{"formula": "hexagonal SrHfCu10", "sg": "P6/mmm, hexagonal", "case": "+1.5% biaxial strain parallel to (10-10), zero out-of-plane strain", "xc": "DFT (PBEsol)", "energy relative to the unstrained structure [meV/atom]": 3.880}